Relaxed structures from a DFT study of Fe on Al's site at the As core of the 90° Shockley partial in AlAs (F-43m)

They can include metastable forms and reference structures, such as a clean host or a free molecule. Learned potentials proposed many of the starting structures, and made any amorphous part.

The defect in the dipole's cell (Al287As288Fe, charge +1, net moment 6 μB), relaxed in r2SCAN:
576
Lattice="19.6482 -19.728 0.0167 22.0094 19.728 -0.0284 0 0 16.0645" pbc="T T T"
As 20.433 -16.857 0.013
Al 22.726 -16.021 0.019
As 15.672 -13.576 0.01
As 22.63 -13.561 0.01
Al 17.996 -12.748 0.011
As 10.987 -10.278 0.022
As 17.975 -10.28 0.005
Al 20.297 -9.458 0.004
As 20.342 -6.992 0.001
As 27.236 -6.988 0
Al 29.547 -6.191 0.019
Al 8.618 -6.131 0.017
As 36.287 -3.808 0.004
As 8.536 -3.662 0.019
As 29.628 -3.728 0.012
Al 3.819 -2.866 0.015
Al 1.108 0.415 0.018
As 35.449 2.801 -0.003
As 21.188 2.872 -0.01
Al 23.524 3.714 -0.011
Al 16.676 3.751 -0.006
As 30.639 6.127 0.043
As 16.739 6.19 0.003
As 23.633 6.172 -0.004
Al 19.046 6.997 -0.003
Al 25.967 6.988 0.002
Al 32.984 6.954 -0.001
As 12.155 9.436 -0.011
As 19.065 9.446 0.005
As 26.001 9.454 0
Al 14.459 10.23 0.027
Al 21.368 10.28 -0.004
Al 28.329 10.28 0.012
As 21.327 12.739 -0.007
As 28.306 12.75 -0.004
Al 16.726 13.482 0.002
Al 23.634 13.565 -0.01
As 23.521 16.025 -0.021
Al 18.886 16.83 -0.019
As 3.455 -0.418 0.081
Al 7.988 0.433 0.063
Al 30.627 3.64 0.073
As 14.433 12.668 0.072
Al 31.95 -2.966 0.228
Al 14.07 0.635 0.16
As 32.515 -0.568 0.715
Al 11.519 0.647 1.529
As 34.791 -0.626 1.794
As 12.254 -3.606 1.869
As 28.855 -0.467 1.933
Al 24.374 0.428 1.927
As 10.958 2.983 1.937
As 16.971 -16.853 2.011
Al 19.282 -16.022 2.02
As 19.17 -13.564 2.017
As 26.061 -13.518 1.994
Al 14.47 -12.781 2.018
Al 21.479 -12.739 2.016
As 14.474 -10.294 2.013
As 21.45 -10.279 2.01
As 28.335 -10.263 1.996
Al 16.809 -9.464 2.015
Al 30.65 -9.506 2.008
Al 9.826 -9.418 2.033
Al 23.755 -9.445 2.01
As 30.646 -7.078 2.012
As 16.858 -6.989 2.016
As 23.791 -6.989 2.005
As 9.839 -6.92 2.023
Al 19.197 -6.172 2.01
Al 26.101 -6.176 2.002
Al 12.189 -6.099 1.956
As 5.042 -3.669 2.029
As 19.333 -3.706 2.011
As 26.202 -3.716 1.994
Al 35.162 -3.045 2.03
Al 14.681 -2.858 1.976
Al 21.676 -2.865 1.997
Al 28.514 -2.922 2.005
As 15.189 -0.429 2.042
As 22.016 -0.414 1.978
Al 17.508 0.42 1.999
Al 39.323 0.422 1.97
As 4.228 2.87 2.004
As 17.751 2.871 2.001
As 24.684 2.877 1.989
Al 34.184 3.56 2.011
Al 20.067 3.707 1.999
Al 27.057 3.678 1.996
Al 6.48 3.767 1.973
Al 13.232 3.827 1.998
As 27.135 6.149 2.008
As 34.144 6.066 2
As 13.291 6.249 2.005
As 20.173 6.162 2.005
Al 8.702 7.032 1.958
Al 15.606 6.999 2.013
Al 22.487 7 2.004
As 15.613 9.436 2.03
As 29.51 9.449 2.023
As 22.522 9.461 2.006
Al 17.913 10.254 2.015
Al 24.841 10.289 2.006
As 17.874 12.701 2.019
As 24.815 12.755 2.001
Al 20.162 13.548 2.003
Al 27.135 13.592 2.005
As 20.047 16.005 1.99
Al 22.331 16.849 1.986
As 22.006 19.303 1.993
Al 32.939 -6.296 2.121
Al 7.364 -2.798 2.059
Al 4.659 0.428 2.058
As 31.75 2.78 2.139
Al 29.482 6.962 2.051
As 7.058 -0.343 2.181
As 32.899 -3.868 2.26
Al 31.11 0.386 2.455
As 11.818 -0.422 3.735
Al 11.18 -2.811 3.933
As 38.139 -0.428 3.934
Al 27.709 0.416 3.888
Al 35.756 0.4 3.887
As 20.444 -16.855 4.027
Al 22.741 -16.024 4.033
As 15.675 -13.576 4.022
As 22.628 -13.568 4.024
Al 17.999 -12.75 4.023
Al 24.92 -12.735 4.019
As 10.99 -10.287 4.034
As 17.979 -10.285 4.019
As 24.884 -10.286 4.016
Al 20.3 -9.461 4.018
Al 27.185 -9.482 4.008
Al 13.315 -9.425 4.014
As 20.345 -6.998 4.014
As 27.187 -7.046 4.013
As 13.34 -6.93 3.994
Al 29.504 -6.326 4.02
Al 22.662 -6.163 4.011
Al 15.698 -6.142 4.019
Al 8.683 -6.031 4.035
As 29.495 -3.91 4.003
As 15.801 -3.665 4.022
As 22.79 -3.703 4.005
As 8.711 -3.507 4.04
Al 3.803 -2.871 4.028
Al 18.188 -2.869 4.013
Al 25.112 -2.875 3.999
As 3.481 -0.416 4.034
As 18.541 -0.419 4.044
As 25.399 -0.42 3.971
Al 1.143 0.421 4.007
Al 14.087 0.428 4.041
Al 20.903 0.421 4.006
As 28.207 2.841 4.028
As 35.45 2.846 4.005
As 14.325 2.882 3.974
As 21.193 2.872 4.005
As 7.555 3.014 4.007
Al 16.629 3.705 4.005
Al 23.532 3.709 3.998
Al 37.788 3.687 3.987
Al 9.834 3.822 3.977
As 16.721 6.155 4.018
As 23.642 6.173 4.008
As 9.851 6.255 3.962
Al 32.989 6.944 4.015
Al 12.148 7.039 4.008
Al 19.03 6.977 4.012
Al 25.976 6.998 4.011
As 19.058 9.429 4.018
As 12.149 9.467 4.015
As 26.02 9.472 4.011
Al 14.467 10.218 4.046
Al 21.36 10.271 4.013
Al 28.352 10.315 4.022
As 21.322 12.73 4.01
As 28.359 12.805 4.009
Al 16.729 13.496 4.035
Al 23.627 13.56 4.006
As 23.51 16.018 3.996
Al 18.89 16.848 3.991
As 36.296 -3.782 4.056
Al 30.624 3.618 4.14
As 30.643 6.105 4.08
As 14.452 12.647 4.09
Al 31.712 -3.038 4.26
Al 8.041 0.619 4.281
As 31.189 -0.622 4.801
Al 10.366 0.643 5.379
As 28.876 -0.614 5.777
As 34.819 -0.484 5.933
Al 39.316 0.416 5.943
As 10.971 2.962 5.94
As 16.959 -16.858 6.028
Al 19.276 -16.03 6.034
As 19.164 -13.57 6.034
As 26.061 -13.516 6.042
Al 14.51 -12.739 6.032
Al 21.474 -12.746 6.033
As 14.491 -10.265 6.02
As 21.443 -10.286 6.029
As 28.337 -10.262 6.019
Al 16.824 -9.452 6.025
Al 23.748 -9.456 6.022
Al 30.647 -9.487 6.043
Al 9.828 -9.422 6.042
As 16.868 -6.984 6.016
As 23.776 -7.002 6.022
As 9.841 -6.924 6.038
Al 19.205 -6.17 6.02
Al 26.086 -6.207 6.022
Al 12.188 -6.094 6.021
As 26.161 -3.757 6.018
As 5.017 -3.699 6.028
As 19.339 -3.707 6.012
As 12.249 -3.597 6.021
Al 28.474 -3.033 6.003
Al 21.681 -2.868 6.014
Al 35.133 -2.947 6.04
Al 7.328 -2.821 6.035
As 22.015 -0.418 6.012
Al 24.346 0.439 5.994
As 4.219 2.876 6.034
As 17.733 2.865 6.016
As 24.669 2.887 6.013
Al 20.059 3.697 6.013
Al 27.03 3.702 6.013
Al 34.276 3.682 6.049
Al 6.48 3.767 6.039
Al 13.245 3.767 5.965
As 13.288 6.204 6.001
As 20.168 6.155 6.019
As 27.127 6.167 6.025
As 34.193 6.15 6.025
Al 8.706 7.027 5.984
Al 15.596 6.987 6.026
Al 22.485 6.991 6.015
As 22.519 9.451 6.019
As 29.507 9.459 6.035
Al 17.914 10.24 6.027
Al 24.837 10.277 6.018
As 17.884 12.685 6.03
As 24.806 12.74 6.012
Al 20.166 13.552 6.017
Al 27.124 13.571 6.011
As 20.051 16.013 6.002
Al 22.337 16.855 6.003
As 22.026 19.314 5.982
As 30.643 -7.054 6.051
Al 32.948 -6.29 6.109
Al 14.659 -2.839 6.054
As 6.802 -0.411 6.139
As 15.005 -0.381 6.147
Al 4.508 0.42 6.085
Al 17.4 0.421 6.056
Al 29.473 6.977 6.063
As 15.611 9.426 6.052
As 32.912 -3.854 6.196
As 31.941 2.828 6.17
Al 32.6 0.447 6.491
As 10.352 -0.392 7.699
Al 10.863 -2.818 7.947
As 25.548 -0.414 7.946
Al 27.941 0.421 7.912
Al 35.966 0.389 7.899
Al 9.867 3.8 7.947
As 20.434 -16.856 8.046
As 15.678 -13.567 8.045
As 22.63 -13.56 8.043
Al 18.002 -12.743 8.044
Al 24.914 -12.693 8.036
As 17.977 -10.276 8.038
As 24.897 -10.246 8.033
Al 20.299 -9.456 8.037
Al 13.323 -9.449 8.033
Al 27.205 -9.442 8.026
As 13.367 -6.97 8.009
As 20.342 -6.991 8.033
As 27.232 -6.992 8.033
Al 15.717 -6.169 8.029
Al 22.662 -6.161 8.031
Al 8.619 -6.131 8.048
As 36.285 -3.799 8.028
As 15.85 -3.704 8.023
As 22.794 -3.696 8.026
Al 3.821 -2.865 8.047
Al 18.215 -2.884 8.026
Al 25.121 -2.861 8.021
As 18.568 -0.436 8.018
As 38.278 -0.437 7.981
Al 20.896 0.422 8.009
As 35.471 2.824 8.046
As 7.63 2.891 8.022
As 21.187 2.872 8.022
As 28.236 2.862 8
As 14.35 3.03 8.016
Al 23.523 3.715 8.02
Al 37.796 3.696 8.023
Al 16.676 3.751 8.026
As 9.852 6.231 7.987
As 16.739 6.189 8.035
As 23.631 6.173 8.027
Al 12.156 7.007 8.011
Al 19.046 6.995 8.029
Al 25.964 6.99 8.033
Al 32.987 6.955 8.038
As 12.155 9.438 8.022
As 19.066 9.444 8.037
As 26.001 9.455 8.031
Al 21.369 10.279 8.028
Al 28.328 10.282 8.041
As 21.329 12.738 8.025
As 28.306 12.752 8.026
Al 16.727 13.485 8.03
Al 23.636 13.565 8.022
As 23.524 16.024 8.012
Al 18.891 16.827 8.013
Al 22.728 -16.021 8.052
As 10.988 -10.279 8.055
Al 29.543 -6.203 8.054
As 8.536 -3.662 8.051
As 29.611 -3.739 8.05
As 3.459 -0.417 8.114
Al 1.115 0.417 8.052
Al 7.989 0.433 8.095
Al 30.638 3.625 8.132
As 30.646 6.112 8.068
Al 14.46 10.23 8.06
As 14.433 12.671 8.108
Al 14.07 0.635 8.193
Al 31.933 -3.012 8.267
As 32.482 -0.605 8.783
Al 11.519 0.647 9.561
As 34.784 -0.621 9.794
As 12.254 -3.606 9.901
As 26.062 -13.518 10.027
Al 21.48 -12.738 10.05
As 14.475 -10.292 10.047
As 21.451 -10.278 10.043
As 28.336 -10.262 10.03
Al 16.81 -9.463 10.049
Al 30.65 -9.506 10.042
Al 23.756 -9.445 10.043
As 30.646 -7.077 10.048
As 16.858 -6.989 10.049
As 23.791 -6.988 10.039
Al 19.197 -6.172 10.043
Al 26.101 -6.176 10.038
Al 12.189 -6.098 9.989
As 19.333 -3.706 10.043
As 26.201 -3.716 10.03
Al 14.681 -2.858 10.008
Al 21.676 -2.865 10.031
As 28.852 -0.468 9.968
As 22.014 -0.414 10.01
Al 17.508 0.42 10.032
Al 24.372 0.429 9.963
Al 39.332 0.426 10.009
As 4.228 2.87 10.037
As 17.75 2.871 10.033
As 24.684 2.879 10.018
As 10.958 2.983 9.969
Al 20.067 3.706 10.032
Al 27.056 3.681 10.031
Al 6.48 3.767 10.006
Al 13.232 3.827 10.031
As 34.145 6.069 10.039
As 13.291 6.249 10.038
As 20.173 6.161 10.037
As 27.134 6.152 10.035
Al 8.702 7.032 9.992
Al 15.606 6.999 10.046
Al 22.487 7 10.037
As 22.523 9.46 10.038
As 29.509 9.453 10.048
Al 17.914 10.252 10.044
Al 24.841 10.289 10.039
As 17.876 12.7 10.045
As 24.816 12.755 10.033
Al 20.164 13.547 10.034
Al 27.136 13.592 10.037
As 20.05 16.003 10.02
Al 22.334 16.848 10.018
As 22.012 19.303 10.025
As 16.976 -16.85 10.053
Al 19.286 -16.02 10.056
As 19.172 -13.562 10.051
Al 14.472 -12.78 10.055
Al 9.826 -9.417 10.066
As 9.839 -6.919 10.055
As 5.043 -3.669 10.062
Al 35.154 -3.052 10.054
Al 28.512 -2.922 10.053
Al 7.364 -2.797 10.091
As 15.19 -0.429 10.075
Al 4.661 0.428 10.093
Al 34.186 3.564 10.063
Al 29.48 6.968 10.073
As 15.613 9.436 10.063
Al 32.938 -6.294 10.159
As 7.059 -0.343 10.214
As 31.752 2.778 10.188
As 32.892 -3.864 10.307
Al 31.089 0.393 10.545
As 11.818 -0.422 11.767
Al 27.711 0.416 11.931
As 24.886 -10.284 12.049
Al 27.186 -9.478 12.041
Al 13.315 -9.424 12.048
As 20.345 -6.999 12.046
As 27.192 -7.041 12.046
As 13.341 -6.928 12.027
Al 22.662 -6.163 12.045
As 29.512 -3.899 12.042
As 22.79 -3.703 12.038
Al 18.188 -2.869 12.046
Al 25.112 -2.873 12.035
Al 11.181 -2.811 11.965
As 25.399 -0.418 12.003
As 38.129 -0.433 11.952
Al 1.143 0.42 12.042
Al 20.904 0.421 12.04
Al 35.733 0.384 11.96
As 14.326 2.882 12.006
As 21.194 2.872 12.037
As 7.555 3.014 12.04
Al 16.63 3.705 12.037
Al 23.532 3.709 12.03
Al 37.775 3.681 12.025
Al 9.834 3.822 12.009
As 16.722 6.154 12.05
As 23.643 6.173 12.04
As 9.851 6.254 11.995
Al 12.148 7.039 12.04
Al 19.031 6.978 12.045
Al 25.977 6.998 12.043
As 19.057 9.43 12.049
As 12.149 9.467 12.048
As 26.021 9.472 12.043
Al 21.36 10.271 12.046
As 21.322 12.729 12.042
As 28.36 12.804 12.041
Al 23.627 13.559 12.039
As 23.51 16.018 12.029
Al 18.887 16.845 12.019
As 20.446 -16.855 12.062
Al 22.742 -16.023 12.066
As 15.671 -13.581 12.058
As 22.629 -13.568 12.058
Al 17.996 -12.752 12.057
Al 24.921 -12.733 12.051
As 10.99 -10.284 12.067
As 17.978 -10.286 12.052
Al 20.299 -9.462 12.051
Al 29.508 -6.315 12.056
Al 15.698 -6.142 12.052
Al 8.683 -6.03 12.067
As 36.298 -3.791 12.075
As 15.801 -3.665 12.055
As 8.711 -3.506 12.073
Al 3.803 -2.872 12.061
As 3.481 -0.417 12.067
As 18.542 -0.419 12.076
Al 14.088 0.428 12.073
As 28.203 2.847 12.055
As 35.438 2.833 12.051
As 30.634 6.131 12.099
Al 32.986 6.947 12.054
Al 14.466 10.219 12.078
Al 28.352 10.315 12.052
As 14.451 12.647 12.124
Al 16.73 13.492 12.061
Al 30.614 3.652 12.182
Al 31.717 -2.982 12.31
Al 8.041 0.619 12.314
As 31.255 -0.563 12.878
Al 10.366 0.643 13.412
As 28.9 -0.606 13.799
As 16.868 -6.986 14.049
As 19.339 -3.708 14.045
Al 28.481 -3.015 14.035
Al 21.68 -2.868 14.047
As 34.778 -0.539 13.958
As 22.016 -0.418 14.045
Al 24.348 0.438 14.029
Al 39.3 0.408 13.975
As 17.734 2.865 14.049
As 24.667 2.886 14.045
As 10.972 2.962 13.973
Al 20.061 3.698 14.045
Al 27.028 3.701 14.045
Al 13.245 3.767 13.998
As 13.288 6.203 14.033
Al 8.705 7.028 14.017
Al 22.486 6.99 14.048
As 24.806 12.739 14.045
Al 20.163 13.553 14.048
Al 27.124 13.568 14.044
As 20.046 16.013 14.033
Al 22.332 16.855 14.035
As 22.017 19.313 14.012
As 16.954 -16.864 14.06
Al 19.27 -16.033 14.067
As 19.162 -13.572 14.066
As 26.061 -13.517 14.075
Al 14.498 -12.745 14.065
Al 21.472 -12.747 14.065
As 14.489 -10.268 14.052
As 21.443 -10.287 14.061
As 28.337 -10.262 14.051
Al 16.821 -9.454 14.058
Al 23.748 -9.455 14.054
Al 30.646 -9.486 14.076
Al 9.828 -9.42 14.075
As 30.644 -7.054 14.084
As 23.778 -7.001 14.055
As 9.841 -6.921 14.071
Al 32.944 -6.279 14.142
Al 19.204 -6.17 14.052
Al 26.089 -6.202 14.055
Al 12.188 -6.093 14.053
As 26.168 -3.754 14.051
As 5.017 -3.701 14.061
As 12.25 -3.596 14.053
Al 35.151 -2.954 14.07
Al 7.327 -2.822 14.067
Al 14.66 -2.838 14.087
Al 4.508 0.419 14.119
Al 17.401 0.421 14.088
As 4.22 2.876 14.067
Al 34.21 3.65 14.079
Al 6.48 3.767 14.072
As 34.187 6.135 14.057
As 20.169 6.156 14.052
As 27.127 6.167 14.057
Al 15.596 6.987 14.058
Al 29.472 6.984 14.095
As 15.611 9.425 14.083
As 22.519 9.451 14.052
As 29.506 9.465 14.067
Al 17.913 10.241 14.059
Al 24.838 10.276 14.051
As 17.882 12.686 14.062
As 32.919 -3.85 14.227
As 6.802 -0.412 14.172
As 15.006 -0.38 14.179
As 31.87 2.847 14.175
Fe 32.643 0.532 14.584
As 10.352 -0.392 15.732
Al 27.957 0.416 15.923
Al 35.923 0.352 15.914
As 13.367 -6.969 16.041
Al 25.122 -2.858 16.05
Al 10.862 -2.819 15.98
As 25.555 -0.413 15.98
As 38.259 -0.439 16.012
Al 20.897 0.422 16.041
As 28.229 2.861 16.033
As 14.351 3.031 16.049
Al 37.771 3.683 16.048
Al 9.867 3.799 15.979
As 9.852 6.231 16.019
Al 12.155 7.006 16.042
Al 24.914 -12.692 16.067
As 24.898 -10.245 16.065
Al 13.322 -9.449 16.064
Al 27.206 -9.439 16.058
Al 15.717 -6.169 16.061
Al 22.662 -6.161 16.063
As 15.85 -3.704 16.056
As 22.795 -3.697 16.057
Al 18.215 -2.883 16.058
As 18.569 -0.436 16.05
As 7.631 2.89 16.054
